Rh$_{4}$FeSi$_{2}$ (R-3m, no. 166)
functional: PBEsol+DMFT
largest paramagnetic-state d-shell local moment at long times: 2.814 μ_B
max. d-shell μ$_{inst}$: 2.967 μ_B

Sn$_{4}$AuNi$_{2}$ (R-3m, no. 166), Zn$_\text{Au}$, site fraction 1/4
functional: HSE06
remark: doubtful
energy of substitution: 0.37 eV

Mo$_{5}$Ti$_{3}$ (Im-3m, no. 229)
functional: SCAN+rVV10
heat of formation: -0.08 eV/atom

Ge5Si3C6 (P1), neutral Ge interstitial, 28-atom cell
functional: optPBE-vdW
near-Fermi-level density of states (DOS, window half-width ≈ 0.4 eV): 0.101 states/eV per atom

NbZnF$_{6}$ (R-3, no. 148), F$_\text{i}^{0}$, vs. pure elements, 32 atoms/cell
functional: SevenNet-0 (machine-learned potential)
formation energy: -3.55 eV

Cs$_{8}$SeCl$_{5}$Br$_{2}$ (Imma, no. 74), middle pair
functional: HSE12s
remark: doubtful: it includes the strain energy of another functional's geometry
energy change ΔE on forming the pair from isolated defects: 0.023 eV

UCu2P2 (P-3m1), (11-20) surface, 3.8 Å film
functional: LDA
E$_{vac}$ − E$_{F}$: 4.05 eV

Hf4SeS (P-6m2), P substituting for S, 1 in 4
functional: MS-PBEl
near-Fermi-level density of states (DOS, window half-width ≈ 0.4 eV): 0.344 states/eV per atom

B2 NiAl (Pm-3m), Hf substituting for Al, 3.12% Hf
functional: rev-vdW-DF2
near-Fermi-level density of states (DOS, window half-width ≈ 0.4 eV): 0.427 states/eV per atom

TiMo (Pmmn)
functional: HSEsol
near-Fermi-level density of states (DOS, window half-width ≈ 0.4 eV): 0.824 states/eV per atom

Zn$_{2}$AgPd (110) (P4/mmm, no. 123), 6.0 Å thick film
functional: vdW-DF2
calculated E$_{g}$: 0.00 eV

Y5Si3 (P63/mcm), Nb substituting for Si, 1 in 12
functional: HSE06
energy of substitution: 4.04 eV

K2N2F (C2/m), (010) surface, 7.6 Å film
functional: BLYP
near-Fermi-level density of states (DOS, window half-width ≈ 0.2 eV): 0.706 states/eV per atom

VOF2 (Imm2), sheet, 3 layers
functional: rev-vdW-DF2
cleaving energy: 0.24 J/m2

Ga2AlAs2Sb (Pm), neutral Al vacancy (next to 3 As and 1 Sb), 24-atom cell, from the pure elements
functional: PET-OMat-S (machine-learned potential)
formation energy: 2.86 eV

In2O3 (R-3), (11-20) surface, 5.5 Å film
functional: HSE06
surface energy: 1.14 J/m2

Al$_{2}$SiO$_{5}$ (Pnnm, no. 58), C$_\text{O}$ (site 4 of 4), site fraction 1/20
functional: TASK
calculated widest DOS gap near the Fermi level E$_{F}$: 4.670 eV
calculated occupied-unoccupied gap: 1.694 eV
experimental value: undoped Al2SiO5 (andalusite, Pnnm): band gap = 9.2 eV (300 K, normal-incidence specular reflectance)

distrontium cuprate (Sr$_{2}$CuO$_{3}$) (Immm, no. 71), Bi$_\text{Sr}$, site fraction 1/10
functional: PBEsol
near-Fermi-level density of states (DOS, window half-width ≈ 0.4 eV): 0.175 states/eV per atom

In$_{2}$Y$_{6}$O (Fm-3m, no. 225)
functional: r²SCAN+rVV10
near-Fermi-level density of states (DOS, window half-width ≈ 0.4 eV): 0.859 states/eV per atom

Ba12AlZn2 (I4/m)
functional: HSE12s
calculated E$_{g}$: 0.00 eV

ordered PtS$_{0.75}$Se$_{1.25}$ (Pm, no. 6), isolated sheet, 1L
functional: r²SCAN+D3(BJ)
remark: doubtful
electron affinity: 4.38 eV

GeSiC (P1, no. 1), Si$_\text{Ge}^{0}$ (site 4 of 4), supercell of 48 atoms
functional: HSE06
near-Fermi-level density of states (DOS, window half-width ≈ 0.4 eV): 0.114 states/eV per atom

Zn$_{4}$RuSc$_{2}$ (P4/nmm, no. 129), Cu$_\text{Zn}$, site fraction 1/16
functional: r2SCAN
lattice parameter a: 6.733 Å
lattice parameter c: 4.915 Å
average bond length at the dopant site (11 nearest neighbors): 2.750 Å
volumetric strain based on volume per atom: -0.463 %

Cd2HgS3 (Cm), neutral Hg vacancy (site 2 of 2), 36-atom cell
functional: PBEsol
calculated widest DOS gap near the Fermi level E$_{F}$: 0.749 eV
calculated occupied-unoccupied gap: 0.000 eV

TiCsO$_{6}$I (P312, no. 149)
functional: r²SCAN+D3(BJ)
mean atomic volume: 17.3 Å³ per atom

VYOSe$_{2}$ (C2/m, no. 12), La$_\text{Y}$, site fraction 1/6
functional: PBEsol
near-Fermi-level density of states (DOS, window half-width ≈ 0.4 eV): 0.571 states/eV per atom
spin polarization around the Fermi energy: 91.31 %
total spin magnetic moment of the cell: 12.12 μ_B
maximum spin magnetic moment on a single atom: 1.875 μ_B

Ni$_{4}$CaSi$_{6}$ (I-42m, no. 121)
functional: r²SCAN+rVV10
calculated E$_{g}$: 0.00 eV

AgCdCa$_{2}$ (P4/mmm, no. 123)
functional: HSE06
mean atomic volume: 27.5 Å³ per atom

W$_{3}$Nb$_{2}$Ta (110) (P4/mmm, no. 123), 6.8 Å thick film
functional: LDA
calculated E$_{g}$: 0.00 eV

RhClI$_{2}$ (C2/m, no. 12), isolated sheet, 2L
functional: r2SCAN
IP: 5.90 eV

Ca2PtZn3Ga4 (P-4m2), Zr substituting for Ca, 1 in 8
functional: r²SCAN+SOC
near-Fermi-level density of states (DOS, window half-width ≈ 0.4 eV): 0.381 states/eV per atom

Ag$_{4}$YLa$_{5}$ (101) (P4/mmm, no. 123), 11.0 Å thick film
functional: r2SCAN
E$_{vac}$ − E$_{F}$: 3.33 eV